Computed values

compound	space group	system	functional	remark	surface energy γ [J m⁻²]	experimental value
beta1-Ni3Si(111) slab	-	8.0 Å film	PBEsol	-	2.2	-
ordered KCl0.6Br0.4(100) slab	Immm, no. 71	9.0 Å film	PBE	doubtful: it includes the strain energy of another functional's geometry	0.3	-
α-LiAlO2	R-3m	(11-20) surface, 8.5 Å film	PBEsol	doubtful: it includes the strain energy of another functional's geometry	2.2	-
Ni2InSb	Pmn21	(100) surface, 7.7 Å film	PBE	-	1.0	-
bct Sn(110) slab	I4/mmm, no. 139	20.1 Å film	PBE	doubtful	0.4	Sn (phase not stated): mean surface energy 0.68 J/m² (at melting point)
Ga2AlPSb2(11-20) slab	P3m1, no. 156	4.2 Å film	PBE	doubtful: it includes the strain energy of another functional's geometry	0.4	-
C49 HfGe2(001) slab	-	9.3 Å film	SevenNet-0 (machine-learned potential)	-	1.2	-
ordered Mg0.5Zn0.5Se(11-20) slab	P3m1, no. 156	8.3 Å film	PBEsol	doubtful: it includes the strain energy of another functional's geometry	0.4	-
ordered In0.5Ga0.5As(010) slab	Cm, no. 8	10.4 Å film	PBE	doubtful: it includes the strain energy of another functional's geometry	0.5	-
NaHg(001) slab	Cmcm, no. 63	8.0 Å film	PBE	-	0.3	-
NaCoF4(010) slab	Cmmm, no. 65	14.2 Å film	PET-OMat-S (machine-learned potential)	-	0.2	-
Ti3MoN2(100) slab	Imm2, no. 44	8.3 Å film	PBE	-	1.9	-
LiBiI4(110) slab	Imma, no. 74	12.5 Å film	SCAN	doubtful: it includes the strain energy of another functional's geometry	0.1	-
ZrN(10-10) slab	P6_3/mmc, no. 194	8.2 Å film	PBE	doubtful: it includes the strain energy of another functional's geometry	2.3	-
ordered Mg0.8Cd0.2Se(11-20) slab	R3m, no. 160	6.4 Å film	LAK	doubtful: it includes the strain energy of another functional's geometry	0.6	-
zinc-blende GaP	F-43m	(110) surface, 11.5 Å film	PW91	-	0.8	surface energy 1.9 J/m² (zinc-blende, (110) face)